First-principles data

Calculations on CoFe6Mn in P4/mmm (-0.75% uniaxial strain along [001]) with DFT-PBEsol yield a net moment of 1.99 μB per atom.